Calculated properties

| Compound | Symmetry | Theory | Remark | E_mix (ref. Bi3Te4 and Sb3Te4, both Cmmm) [meV atom⁻¹] |
|---|---|---|---|---|
| Bi3Sb3Te8 | C2/m | WC | doubtful: it includes the strain energy of another functional's geometry | -5.613 |